Computed values

Compound, Space group, Functional, g(E_F) [per eV per atom]
Ru2Ta3, P4/mmm, DFT-r2SCAN, 0.80
Cr2FeRh9, P4/mmm, DFT-r2SCAN, 0.85